Calculated properties

1. monoclinic HfO2 (space group #14), La_Hf–Zr_Hf pair, charge +2, spin 3/2, about C1 symmetry, nucleus: La with 7 O at 2.34 to 2.42 Å, part of the defect, 4.31 Å from the atom with the most spin: DD-PBE0 on HSE06 geometries spin density integrated over the atom's Voronoi cell 0.040 electrons
2. 3C-SiC (space group F-43m), vanadium (V, which isn't a vacancy) on Si's site, 3C polytype, charge 0, spin 1/2, about D2d symmetry, nucleus: V with 4 C at 1.96 Å, part of the defect and with the most spin: r2SCAN on HSE06 geometries spin density integrated over the atom's Voronoi cell 0.969 electrons